AgMg6Sn (P4/mmm) by r2SCAN => interband ε2 (3 eV) 8.9, interband ε2 (5 eV) 1.6
BaRhZn3 (Imma) by r2SCAN => interband ε2 (0.5 eV) 34, interband ε2 (0.75 eV) 25, interband ε2 (1 eV) 19, interband ε2 (1.25 eV) 12, interband ε2 (1.5 eV) 11, interband ε2 (2 eV) 13
Fe2PdP (Cmcm) by r2SCAN => states at the Fermi level per eV per atom of its element (Fe 3d) 0.45, states at the Fermi level per eV per atom of its element (Pd 4d) 0.15, states at the Fermi level per eV per atom of its element (P 3p) 0.10
Ag3CuF8Li3 (C2/m) by r2SCAN => formation energy -2.06 eV per atom
Zr2AlSn (P21/m) by r2SCAN => absorption of a small sphere in water (400 to 700 nm) 15 μm²/μm³, absorption of a small sphere in water (700 to 1350 nm) 5.8 μm²/μm³
LaInTeO6 (P-31c) by r²SCAN shifted to the HSE06 gap => refractive index at long wavelengths 1.87, electronic permittivity 3.50, refractive index at 589 nm 1.90, birefringence at long wavelengths 0.029, birefringence at 589 nm 0.030, Abbe number 43
CFe2Si2Y2 (C2/m) by r2SCAN => elastic constant (C11) 218 GPa, elastic constant (C12) 44.0 GPa, elastic constant (C13) 37.8 GPa, elastic constant (C22) 239 GPa, elastic constant (C23) 83.5 GPa, elastic constant (C33) 194 GPa
CsZnVP6O18 (P1) by r²SCAN+U => site moments (V) 1.57 μB
IrLi4O6Ru (C2) by r2SCAN => net magnetic moment 0.00 μB per atom
CsRbSeO3 (P-3m1) by r²SCAN shifted to the HSE06 gap => refractive index at 589 nm (across c) 1.72, refractive index at 589 nm (along c) 1.63
C6H3B3F9K3 (P-1) by r²SCAN+rVV10 shifted to the HSE06 gap => refractive index at long wavelengths 1.54, electronic permittivity 2.37, refractive index at 589 nm 1.56, birefringence at long wavelengths 0.160, birefringence at 589 nm 0.180, Abbe number 35
Ca2PtRhO6 (C2/m) by r2SCAN => net magnetic moment 0.00 μB per atom
AgBa2Sr6 (Fm-3m) by r2SCAN => site moments (Ag) -0.04 μB
CrBe12 (I4/mmm) by r2SCAN => mean spins with what they induce (Cr) 1.95 μB
LaPd8 (I4/mmm) by r2SCAN => mean Bader charge (La) 1.45 e, mean Bader charge (Pd) -0.18 e
I6PuRb2 (P-1) by HSE06 => computed band gap 1.48 eV